crystal  symmetry  theory  formation energy [eV per atom]
Al₅RhTi₂  Cmmm  PBEsol  -0.58